PBEsol on HSE06 geometries predicts that the C_O–Si_Hf center in polar orthorhombic HfO2 (Pca2_1, #29) (charge -1, spin 1/2, on the O site with 4 Hf at a mean 2.18 Å, about C1 symmetry, nucleus: O with 3 Hf at 2.03 to 2.10 Å, 2.48 Å from the atom with the most spin) (remark: this charge is never the stable one; the electron may be partly the host's own) has an a_iso(¹⁷O) of -36.6 MHz, a ¹⁷O anisotropic HFCC A_aniso (A∥ = A_iso + 2A_aniso) of -11.2 MHz, a ¹⁷O quadrupolar coupling constant CQ of -1.00 MHz and a net spin within the atom's Voronoi cell of 0.077 electrons.

HSE06 predicts that Co on Al's site in α-Al2O3 (R-3c) (charge -1, spin 3/2, about C3 symmetry, nucleus: O with 3 Al at 1.81 to 1.93 Å and 1 Co at 2.14 Å, 2.14 Å from the atom with the most spin, mean of 3 alike) has an a_iso(¹⁷O) of -11.8 MHz, a ¹⁷O anisotropic HFCC A_aniso (A∥ = A_iso + 2A_aniso) of -2.90 MHz, a ¹⁷O quadrupolar coupling constant CQ of 2.42 MHz, an asymmetry of the EFG tensor of 0.65, a net spin within the atom's Voronoi cell of 0.041 electrons and a s-orbital spin population in the atom's PAW sphere of 0.004 electrons.

PBEsol on HSE06 geometries predicts that Zn on Zr's site in monoclinic ZrO2 (P21/c) (charge -1, spin 1/2, about C1 symmetry, nucleus: O with 2 Zr at 2.08 to 2.13 Å and 1 O at 2.39 Å, with the most spin) (remark: this charge is never the stable one) has an a_iso(¹⁷O) of -23.3 MHz, a ¹⁷O anisotropic HFCC A_aniso (A∥ = A_iso + 2A_aniso) of -87.6 MHz, a ¹⁷O quadrupolar coupling constant CQ of -9.66 MHz and a net spin within the atom's Voronoi cell of 0.583 electrons.

r2SCAN on HSE06 geometries predicts that a Fe_Hf center in ordered Hf0.5Zr0.5O2 (Pc, #7) (polar orthorhombic phase, Hf and Zr in alternate (001) planes, charge +1, spin 5/2, about C1 symmetry, nucleus: O with 1 Fe at 2.07 Å, 1 Hf at 2.09 Å and 2 Zr at 2.11 to 2.25 Å, 2.07 Å from the atom with the most spin) (remark: a lower, rearranged state exists; in a test radical the isotropic part was over 25% off the all-electron value) has an a_iso(¹⁷O) of -13.2 MHz and a ¹⁷O anisotropic HFCC A_aniso (A∥ = A_iso + 2A_aniso) of -4.45 MHz.